{"formula": "BaCa3O4", "sg": "Cmmm", "xc": "mBEEF", "remark": "doubtful", "hole mass (harmonic mean over directions) [m_e]": 1.145}
{"formula": "BiLiCs₂Cl₆", "sg": "Fm-3m", "xc": "PBEsol", "density [g/cm³]": 3.995, "mean distance to the nearest neighbour [Å]": 2.800, "lattice constant a [Å]": 10.49, "mean distance from the Bi site to its 6 nearest neighbours [Å]": 2.690}
{"formula": "Ga₄NSb₃", "sg": "P3m1", "xc": "r2SCAN", "volume [Å³/atom]": 24.5}
{"formula": "Co₅Ta", "sg": "C2/m", "xc": "SOGGA", "density of states within about 0.2 eV of the Fermi level [states/eV per atom]": 1.149, "spin polarisation near the Fermi level [%]": -46.63, "largest spin moment on one atom [μB]": 1.280}
{"formula": "Cu₆TaTi₂", "sg": "P6/mmm", "xc": "EAM (force field)", "remark": "without LO-TO splitting", "top optical phonon [cm-1]": 254}
{"formula": "Mg₂NbZr₃C₂", "sg": "P3m1", "case": "17% unlike-species pairs, P3m1 ordering", "xc": "r2SCAN+SOC", "volume [Å³/atom]": 18.3}
{"formula": "antifluorite Mg₂Ge", "sg": "Fm-3m", "case": "+2% [001] uniaxial strain", "xc": "mTASK", "onset of strong absorption (10 per μm) [eV]": 3.181, "reflectance at 589 nm [%]": 29.08, "refractive index at 589 nm": 3.340, "extinction coefficient at 589 nm": 0.000, "refractive index at 193 nm": 0.972, "extinction coefficient at 193 nm": 2.561, "experiment": "unstrained Mg2Ge (Fm-3m): refractive index 3.9 (at 550 nm, approximate value)"}
{"formula": "Na₃SeO₄F", "sg": "I4/mcm", "xc": "PBEsol", "energy of formation [eV/atom]": -1.63}
{"formula": "AlCuF₆", "sg": "P-3", "case": "under biaxial strain of -2.4% in the (0001) plane, other dimensions fixed", "xc": "r2SCAN", "remark": "doubtful", "largest spin moment on one atom [μB]": 1.129}
{"formula": "RuV₂", "sg": "P-3m1", "xc": "r2SCAN+rVV10", "density of states within about 0.2 eV of the Fermi level [states/eV per atom]": 0.515}
{"formula": "AmO2", "sg": "Fm-3m", "xc": "r2SCAN-L", "remark": "doubtful", "density of states within about 0.2 eV of the Fermi level [states/eV per atom]": 0.786, "mean Fermi velocity [10⁵ m/s]": 2.225, "spin polarisation near the Fermi level [%]": 100}
{"formula": "Hf2IrPtCu2Al2", "sg": "P-4m2", "xc": "M06-SX", "density of states within about 0.2 eV of the Fermi level [states/eV per atom]": 0.338}
{"formula": "V₂KS₂O", "sg": "P4/mmm", "xc": "LDA", "remark": "doubtful: differences from other cells or methods may come from unequal k-meshes, smearings or other settings", "largest spin moment on one atom [μB]": 1.791}
{"formula": "HfWSe4", "sg": "P-3m1", "xc": "LDA", "energy of formation [eV/atom]": -0.77}
{"formula": "RuCo4Al5", "sg": "P4/mmm", "xc": "PBEsol", "lowest optical phonon at the zone centre (negative if imaginary) [cm⁻¹]": 99.87}
{"formula": "Ta2CrAg", "sg": "P4/mmm", "xc": "revTPSS", "density of states within about 0.2 eV of the Fermi level [states/eV per atom]": 0.864, "mean Fermi velocity [10⁵ m/s]": 2.901}
{"formula": "Ir₃Cr", "sg": "Pm-3m", "case": "+1.5% [111] uniaxial strain", "xc": "LDA", "net moment [μB/atom]": 0.26}
{"formula": "Pt₂CoTi₃Si₃", "sg": "P3m1", "case": "+1% (0001) biaxial strain", "xc": "revTPSS", "computed band gap [eV]": 0.00}
{"formula": "Pt₃SnTe₈", "sg": "P2/m", "case": "under biaxial strain of -4.5% in the (010) plane, other dimensions fixed", "xc": "r2SCAN", "computed band gap [eV]": 0.00}
{"formula": "Al₅CoNi₄", "sg": "P4/mmm", "xc": "SevenNet-0 (machine-learned potential)", "remark": "without LO-TO splitting", "top optical phonon [cm-1]": 313}
{"formula": "In₂NiAg₃Au₂", "sg": "Amm2", "xc": "PBEsol", "remark": "without LO-TO splitting", "top optical phonon [cm-1]": 180}
{"formula": "Li₃N", "sg": "P6/mmm", "xc": "r2SCAN", "lattice constant a [Å]": 3.610, "lattice constant c [Å]": 3.856, "density [g/cm³]": 1.329, "mean distance to the nearest neighbour [Å]": 2.006, "shortest distance from Li to its first shell of neighbours [Å]": 1.928, "longest distance from Li to its first shell of neighbours [Å]": 2.084, "experiment": "a = 3.648, c = 3.875 Å (α), density 1.2954 g/cm³ (hexagonal)"}
{"formula": "hexagonal ZrO", "case": "under biaxial strain of +1.5% in the (0001) plane, other dimensions fixed", "xc": "PET-MAD-S 1.6 (machine-learned potential)", "energy relative to the unstrained cell [meV/atom]": 7.576, "mean in-plane stress, positive in tension [GPa]": 6.086}
{"formula": "ScHSSe", "sg": "Cmc2₁", "case": "under biaxial strain of +3% in the (010) plane, other dimensions fixed", "xc": "HSEsol", "computed band gap [eV]": 2.09}